Calculated properties

According to r2SCAN, an O atom (bonded to 2 In and 2 Zn; to 3 In and 1 Zn without the defect; 3.22 Å from the defect) at interstitial H (charge -1; as a hydroxyl; nearest metals Zn at 2.3 Å, Zn at 2.4 Å, Zn at 2.5 Å, In at 2.9 Å and Zn at 2.9 Å) in a-InGaZnO (In:Ga:Zn = 5:1:6) (remark: not checked against measurements; a learned potential made the glass; it may ionize in a larger cell; metals trap two of the electrons, and in HSE06 such forms are almost never as stable as charge +1; includes a lasting rearrangement of the glass; without the cell's charged background, about 0.2 eV higher per unit of positive charge; with the core hole its sign may differ) has an initial-state O 1s binding-energy shift (relative to its element's mean in the defect-free film) of -0.10 eV and an initial-state O 1s binding-energy shift (relative to the same atom without the defect) of 0.28 eV.

According to HSE06 on r²SCAN geometries, an O atom (of a hydroxyl; neighbours Zn at 2.04 Å (which has 4 O), Ga at 2.07 Å (5 O), Zn at 2.31 Å (4 O); H at 0.988 Å; 0.99 Å from the defect) at interstitial H (charge -1; as a hydroxyl; nearest metals Zn at 2.4 Å, Ga at 2.6 Å, Zn at 2.6 Å, Ga at 2.7 Å and Zn at 2.8 Å) in a-InGaZnO (In:Ga:Zn = 1:1:4) (remark: such values missed their lab check; a learned potential made the glass; the structure isn't a minimum in HSE06; it may ionize in a larger cell; metals trap two of the electrons, and in HSE06 such forms are almost never as stable as charge +1; includes a lasting rearrangement of the glass) has a quadrupole coupling C_Q of ¹⁷O of 5.24 MHz and a field-gradient asymmetry η of 0.71.

At the optB86b-vdW on r²SCAN geometries level, a Ti interstitial in tantalum diboride [No. 191] (remark: not checked against measurements; it pushes an atom of B off its site) shows a solution energy (against bulk Ti) of 8.92 eV.

According to r2SCAN, Si on Ta's site in amorphous Ta50Si20N30 (mean over sites) (remark: not checked against measurements; a learned potential made the glass; some hops end in hardly any well; sites were chosen for an easy hop of the host's atom) has a barrier to hop into a neighbouring Ta vacancy of 0.94 eV.

According to harmonic transition-state theory on r²SCAN+rVV10//rev-vdW-DF2, AlCl3* → AlCl2* + Cl* on F-precovered, Al-terminated RuAl(100) (13.0 F/nm²) (cell cross-section 1.07 nm^2) (remark: the same calculation in rev-vdW-DF2 missed its lab check on clean surfaces' barriers; the barrier may be too high, as the path starts above the reactants' lowest state; the saddle has no imaginary mode on a rigid slab; the surface itself rearranges; the layer rearranges into a higher form than its reference, and a lower one may exist; any barrier to entering the layer is left out; may be too fast, as any rise to the separated fragments isn't counted) has a log10 of the reaction probability per collision from the gas (300 °C, if the layer doesn't block it) of 0.0.

According to HSE06, Zn on Al's site next to Zn on Al's site in alpha-Al2O3 [R-3c] (charge 0, spin 1, about Ci symmetry, nucleus: O with 4 Al at 1.87 to 2.01 Å, 2.59 Å from the atom with the most spin, mean of 2 alike) (remark: HSE06, which gave the structure, may spread the hole too far) has an isotropic ¹⁷O hyperfine coupling a of -4.94 MHz, an axial ¹⁷O hyperfine coupling b (A∥ = a + 2b) of -6.35 MHz, a quadrupole coupling eQVzz/h of ¹⁷O of 1.26 MHz, a field-gradient asymmetry η of 0.83, a net spin on the atom (in its Voronoi cell) of 0.071 electrons and a net s spin on the atom (in its PAW sphere) of 0.002 electrons.

At the PBEsol on HSE06 geometries level, Al at the Hf position neighboring Ti at the Hf position in monoclinic hafnium oxide (charge 0, spin 1/2, about C1 symmetry, nucleus: O with 1 Al at 1.85 Å and 2 Hf at 2.03 to 2.13 Å, 2.68 Å from the atom with the most spin) (remark: a lower, rearranged state exists) shows an isotropic ¹⁷O hyperfine coupling a of -6.27 MHz, an axial ¹⁷O hyperfine coupling b (A∥ = a + 2b) of -11.6 MHz, a quadrupole coupling eQVzz/h of ¹⁷O of -0.86 MHz and a net spin on the atom (in its Voronoi cell) of 0.073 electrons.

According to ωB97M-V/SMD//B3LYP-D4, the first transition state in the aqueous oxidation of the Si-Ge bond of SiH2(OH)-GeH3 (a cluster model of SiGe) by H2O2 with HF (3 further explicit waters, etchant at 1 mol/L, its parts already together, multistep oxidation; at this point: Si-O forms and 5 H transfers) has a Si-Ge Wiberg bond order (bond to the leaving group) of 0.96, an intrinsic atomic orbital charge on the central Si of 0.87 e, an intrinsic atomic orbital charge on the leaving Ge of 0.16 e and a Si-O Wiberg bond order (forming bond) of 0.22.

According to r²SCAN+rVV10 on rescaled r²SCAN geometries, the V_N–C complex in tantalum nitride [No. 189] (C coordinated by 5 Ta, vacancy formation energy included, referenced to diamond and elemental N) (remark: not checked against measurements) has a solution energy (without zero-point energy) of 1.41 eV.

At the r²SCAN+rVV10 level, vacancy-containing Hf0.5Zr0.5O2, antipolar o-phase (Pbca), 3.12% of O lattice sites unoccupied without compensation (epitaxial constraint: polar phase (111), biaxial strain +2%, orientation of lowest energy for this phase, 1 SQS, Hf16Zr16O62) shows an effective coordination number of Hf of 6.8, a mean bond length of Hf of 2.148 Å, an effective coordination number of Zr of 6.4, a mean bond length of Zr of 2.158 Å, an effective coordination number of O of 3.4 and a mean bond length of O of 2.152 Å.

According to ωB97M-V//ωB97X-D3(BJ), gaseous Hf(CF3)(NMe2)2 (name: bis(dimethylamido)(trifluoromethyl)hafnium) (remark: not checked against measurements) has an adiabatic ionization energy (the cation is rearranged) of 4.11 eV.

According to LAK on r²SCAN geometries, a Ga atom (bonded to 4 O; 2.54 Å from the defect) at interstitial H (charge +1; as a hydroxyl; nearest metals Zn at 2.4 Å, Ga at 2.5 Å, Zn at 2.6 Å, Zn at 2.6 Å and Zn at 2.8 Å) in amorphous gallium-zinc oxide (1:5 Ga:Zn) (remark: such values missed their lab check; a learned potential made the glass; includes a lasting rearrangement of the glass) has a quadrupole coupling C_Q of ⁷¹Ga of -14.9 MHz.

According to binary-encounter-Bethe (BEB) theory on G0W0 levels//ωB97X-D3(BJ), gaseous V(O)H3 (name: trihydridooxovanadium) (remark: not checked against measurements) has a peak total electron-impact ionization cross section of 6.43 Å² and an electron energy at the peak of the ionization cross section of 84 eV.

According to HSE06, N on O's site near the interface of amorphous HfO2 on amorphous InGa3Zn2O8 (0.6 Å into the amorphous InGa3Zn2O8 from interface 1, at a site bonded to 1 Ga + 1 Hf + 1 Zn) (remark: one site in one model; this method missed its lab check) has an isotropic N-14 hyperfine coupling of the atom with the most spin (charge state +4) of 49.9 MHz.

According to HSE06, a Si vacancy near the interface of nitrided SiO2 on Si0.75Ge0.25(110) strained to Si (8.5 Å into the Si0.75Ge0.25 from interface 1, at a site bonded to 3 Ge + 1 Si) (remark: one site in one model) has a net spin moment (charge state -2) of 0.00 μB and a shortest distance across the vacancy, Si-Ge (charge state -2) of 3.01 Å.

At the HISS level, a regular C-C bond with added NH near the interface of SiO2 on the polar faces of 4H-SiC (model 4) (1.1 Å deep in 4H-SiC, interface 1, Si-face (0001) 4H-SiC/SiO2) (remark: one site in one model; the defect moves or rebonds away from this site; a lower structure may be missing; its depth differs with its charge; not checked against measurements) shows a binding energy (positive if bound) relative to a free NH radical (charge +1 before and after) of 4.97 eV.

According to r2SCAN, an O atom (bonded to 1 In and 3 Ga; 3.48 Å from the defect) at an O vacancy (charge +2; the missing O was bonded to 1 In and 2 Ga; nearest metals Ga at 1.7 Å, Ga at 2.0 Å, In at 2.5 Å, Ga at 3.0 Å and Ga at 3.0 Å) in amorphous indium-gallium oxide (1:2 In:Ga) (remark: such values missed their lab check; a learned potential made the glass) has a quadrupole coupling C_Q of ¹⁷O of 1.63 MHz and a field-gradient asymmetry η of 0.76.

At the r²SCAN+rVV10 level, perovskite SrZrO3 with 1 Zr for Sr and 1 Sr vacancy in 8 formula units (lowest arrangement found, stress-free, space group Pmm2, pseudocubic axes a ≤ b ≤ c) (remark: not checked against measurements; includes local shifts around the defects) shows a mean polar displacement of Zr along a of 0.000 Å, a mean polar displacement of Zr along b of 0.000 Å and a mean polar displacement of Zr along c of 0.102 Å.

According to LC-ωPBE-D3(BJ)/SMD//B3LYP-D4, the reaction in which aqueous acid, as H3O⁺, hydrolyzes the Ti–N bond of a TiF3-NH2 cluster mimicking an oxidized titanium nitride surface (reactants plus 3 explicit H2O, etchant conc. 1 M, hydrolysis route) (remark: this method missed its lab check; the change with temperature is unreliable; the metal has fewer neighbors than in many solids, so may react far more easily than its film; the metal may hold too few waters; ωB97M-V's barriers on metals are below measured ones) has a log10 of the Eyring rate per bond in s⁻¹ (80 °C, 1 mol/L of etchant) of 2.8 and a log10 of the Eyring rate per bond in s⁻¹ (160 °C, 1 mol/L of etchant) of 4.9.

According to HSE06-D3(BJ)//r²SCAN+rVV10, the etch step (*Si)SiI3 + I(g) → *Si• + SiI4(g) (I• breaking the last Si-Si back bond; once the site has reacted with 2 HI) on mono-H-terminated Si(111), one H per top-layer Si (in-plane supercell area: 1.15 nm2) (remark: not checked against measurements; other bonds change too; the path was followed in a higher electronic state; without the halogen atom's spin-orbit coupling) has a reaction energy (from the separated reactants to the adsorbed products, before desorption) of -1.90 eV.

According to r²SCAN+rVV10, initially adsorbate-free CoSi2(111) with an outermost Si-Co-Si trilayer, bearing 16.4 adsorbed N atoms per nm² (in-plane supercell area: 1.10 nm2) (remark: a rebuilt layer, which a real surface needn't reach; r2SCAN+rVV10's magnetism here may be an artefact) has a mean Bader charge before the modification (lifted surface Si bonded to 3 N of the added atoms) of 0.54 e, a mean Bader charge after the modification (lifted surface Si bonded to 3 N of the added atoms) of 2.61 e, a mean length of the intact back bonds to Co before the modification (lifted surface Si bonded to 3 N of the added atoms) of 2.305 Å and a mean length of the intact back bonds to Co after the modification (lifted surface Si bonded to 3 N of the added atoms) of 2.281 Å.

According to r²SCAN ΔSCF on r²SCAN+rVV10 geometries, a C atom (in a molecule with no bond to the surface; bonded to 3 H and N; one of 4 alike) of intact adsorbed Mo(NtBu)2(NMe2)2 on silylated SiO2 (α-cristobalite, (101) face) with 2.4 –OSi(CH₃)₃ and 2.4 residual OH per nm² (θ = 0.61 nm⁻²) (remark: not checked against measurements; one of several forms of this termination) has a core-level C 1s binding-energy shift (relative to C bonded to 3 H and N in gaseous Mo(NtBu)2(NMe2)2) of -0.85 eV, an initial-state part of the C 1s shift (relative to C bonded to 3 H and N in gaseous Mo(NtBu)2(NMe2)2) of -0.07 eV and a final-state (screening) part of the C 1s shift (relative to C bonded to 3 H and N in gaseous Mo(NtBu)2(NMe2)2) of -0.78 eV.

At the LAK on r²SCAN geometries level, a Ga atom (bonded to 4 O; 3.64 Å from the defect) at an O vacancy holding one H (charge +1; as H on metal; the missing O was bonded to 3 Ga; nearest metals Ga at 1.9 Å, Ga at 2.2 Å, Ga at 2.2 Å, Ga at 3.2 Å and Ga at 3.4 Å) in amorphous Ga2O3 (remark: such values missed their lab check; a learned potential made the glass) shows a quadrupole coupling C_Q of ⁷¹Ga of -17.5 MHz.

According to ωB97X-D3(BJ), the reactant complex (RC) of the protolysis ScBr3(g) + PH3(g) → Sc(PH2)Br2(g) + HBr(g) (spin multiplicity 1) has a Sc-Br distance (bond that the reaction breaks) of 2.43 Å, a Sc-Br Mayer bond order (bond that the reaction breaks) of 1.04, a H-P distance (bond that the reaction breaks) of 1.41 Å, a H-P Mayer bond order (bond that the reaction breaks) of 0.96, a Sc-P distance (bond that the reaction forms) of 2.66 Å and a Sc-P Mayer bond order (bond that the reaction forms) of 0.53.

According to ωB97M-V/SMD//B3LYP-D4, the third transition state in the aqueous cleavage of the Si-N bond of Si(NHSiH3)F2-NHSiH3 (a cluster model of silicon nitride) by OH⁻ with N(CH3)4⁺ (3 further explicit waters, etchant at 1 mol/L, its parts already together, associative path; at this point: Si-N breaks and H transfer) has a Si-N Wiberg bond order (bond to the leaving group) of 0.38, an intrinsic atomic orbital charge on the central Si of 1.87 e and an intrinsic atomic orbital charge on the leaving N of -0.95 e.

At the LDA level, PtSSe (Se-Pt-S upward) on PtS2, AbC BaC stacked heterobilayer (stacking order: bottom → top, anions: uppercase, in-plane lattices: strained to match) (remark: not checked against measurements) shows a valence band maximum relative to the vacuum above of -6.254 eV and a conduction band minimum relative to the vacuum above of -5.448 eV.

According to r²SCAN on r²SCAN+rVV10 geometries, a Ta atom (in Cl4Ta; bonded to 4 Cl, and to Ta of the surface) of the adsorbed product of the step TaCl5 → TaCl4* + Cl* on bare Ta(110) slab (θ = 0.81 nm⁻²) (remark: the product may have lower forms) has a Bader charge of Ta (ground state) of 1.23 e, a Bader charge of Ta (with the core hole, counting its charge) of 0.74 e and an adsorbate's gain of Bader electrons with the core hole (which overstates the charge transfer) of 1.33.

At the PBE0-D3(BJ)//ωB97X-D3(BJ) level, an intermediate species in the vapor-phase reaction between IrCl(CO)3 and SiHCl3 that yields Ir(SiCl3)(CO)3 and HCl (on the singlet surface, with no reacting bonds present except the existing Ir–Cl and the new Ir–Si) (remark: not checked against measurements) shows an enthalpy at 298 K relative to the separated reactants of -75.8 kJ/mol.

At the RPBE//r²SCAN+rVV10 level, the reaction Pt(MeCp)Me3 → Pt(MeCp)Me2* + Me* (dissociative adsorption) on clean (111) surface of Cu (0.88 nm² simulation cell) (remark: not checked against measurements) shows an adsorption energy before reaction (negative if bound) of 2.06 eV and a reaction energy (from the separated reactants to the product, at the best site found) of 1.19 eV.

At the transition-state theory on ωB97M-V//r²SCAN+rVV10 level, the ligand transfer O* + CF4 → O-CF3* + F*, which hands F to a top Sn atom (originally bonded to 5 O) on pristine rutile SnO2(110) (in-plane supercell area: 1.29 nm2) (remark: not checked against measurements; sensitive to the slab's thickness) shows a log10 of the rate of crossing the barrier in s⁻¹ (from the gas at 1 Torr, per free site, 150 °C) of -16.4, a log10 of the rate of crossing the barrier in s⁻¹ (from the gas at 1 Torr, per free site, 250 °C) of -12.8, a log10 of the rate of crossing the barrier in s⁻¹ (from the gas at 1 Torr, per free site, 350 °C) of -10.3, a log10 of the rate constant of crossing the barrier in s⁻¹ (from the adsorbed state, 150 °C) of -11.3, a log10 of the rate constant of crossing the barrier in s⁻¹ (from the adsorbed state, 250 °C) of -6.8 and a log10 of the rate constant of crossing the barrier in s⁻¹ (from the adsorbed state, 350 °C) of -3.7.

At the RPBE on rescaled r²SCAN geometries level, the H-O pair (interstitial H and O off-centre on a vacant Ni site) in NiAl [Pm-3m] (CsCl type structure, 108-site supercell, 2.43 Å apart, sharing no host neighbours, H beside 1 Ni, O beside 4 Al and 1 Ni) (remark: not checked against measurements; the lone H has another site of nearly the same energy; may include binding to the vacancy beside O) shows a binding energy (positive if they attract) of 0.355 eV.

At the transition-state theory with Eckart tunneling on r²SCAN-D4//ωB97X-D3(BJ) level, GeH4 + PH3 → GeH3PH2 + H2 (gas-phase protonolysis) (remark: the same calculation in ωB97M-V missed its lab check on rates) shows a log10 of the rate constant in cm³ molecule⁻¹ s⁻¹ (100 °C, high-pressure limit) of -42.9, a log10 of the rate constant in cm³ molecule⁻¹ s⁻¹ (200 °C, high-pressure limit) of -36.7, a log10 of the rate constant in cm³ molecule⁻¹ s⁻¹ (300 °C, high-pressure limit) of -32.4 and a log10 of the rate constant in cm³ molecule⁻¹ s⁻¹ (400 °C, high-pressure limit) of -29.3.